crystal, space group, method, remark, maximum zone-center phonon frequency (no LO-TO splitting) [cm^-1]
trigonal MgZn7S6Se2, P3m1, PET-OMAD-S (machine-learned potential), without LO-TO splitting, 398